Task: estimate the HSE06 hybrid DFT result for NbW (space group Cmmm, no. 65) (at 7.5 GPa).
Answer: mean atomic volume 16.1 Å³ per atom

Q: What does HSE06 hybrid DFT give for Sc3InGaN5 (space group Imm2, no. 44)?
A: The computed band gap is 2.27 eV.